DFT results

At the PBEsol on r²SCAN geometries level, ruthenium interstitial in amorphous W₄N (largest-void insertion with ionic relaxation, mean of the per-site values) (remark: the same calculation in r2SCAN missed its lab check; a learned potential made the glass; other atoms move most in some hops; single hops understate the barrier to diffusion) shows a barrier of the easiest single hop of 1.39 eV and a solution energy at the easiest hop's saddle (against bulk Ru) of 2.30 eV.
At the PBEsol (partly with r²SCAN force constants) + T-matrix and Boltzmann transport level, La on Hf's site in monoclinic HfO2 in P21/c (charge -1, no free-carrier scattering, 1e20 defects/cm³, averaged over directions) (remark: the same calculation in r2SCAN missed its lab check on dopants that give free carriers; the defect's scattering is probably a little low; the host's anharmonic force constants fit less well than usual) shows a lattice thermal conductivity at 300 K (with only the defect's force-constant change) of 10.9 W/(m K).
According to CCSD(T)//PBE0-D3(BJ), the gas-phase reaction CuCp(thf) → CuCp + THF (thf: tetrahydrofuran) has a bond dissociation enthalpy at 298 K of 119.2 kJ/mol.
According to LAK on r²SCAN geometries, an O atom (bonded to 3 In at 2.08 to 2.11 Å) in amorphous InGaZnO_x (In/Ga/Zn molar ratio 10/1/1) (defect-free, melt-quenched sample 4) (remark: such values missed their lab check; a learned potential made the glass) has a quadrupole coupling C_Q of ¹⁷O of 4.48 MHz.
According to LAK, A15 Nb₃Te (geometry optimized at the r²SCAN level) has a ballistic conductance per area (across the (001) plane) of 0.594 ×10¹⁵ S/m², a ballistic conductance per area (across the (110) plane) of 0.548 ×10¹⁵ S/m² and a ballistic conductance per area (across the (111) plane) of 0.549 ×10¹⁵ S/m².
At the rev-vdW-DF2 level, Ru(0001) with adsorbed CH₃C(CH)CH₃ (remark: this method missed its lab check) shows a formation energy (against CH4(g) and H2(g)) of 2.07 eV.
At the DFT-PBEsol level, the step edge parallel to [001] between (110) terraces of Ta in Im3̄m, cubic (unreconstructed, monatomic step, from vicinal (310), terrace width 4.6 Å) shows a lowering of the step energy by relaxation (per period) of 231 meV, a number of missing neighbours per period (within 3.41 Å, beyond the terraces') of 2, a step period of 3.28 Å and a step height of 2.32 Å.
At the RPBE-D3//r²SCAN+rVV10 level, Zr(NEtMe)4 adsorbed on bare monoclinic ZrO2(-111) (associative (non-dissociative) adsorption at 0.75 nm⁻²) (remark: not checked against measurements) shows an adsorption energy (negative if bound) of -2.94 eV.